Simulation summary

SnGeC2 (Cm) by LDA → energy of mixing from SnC and GeC in the P63mc structure 26.86 meV/atom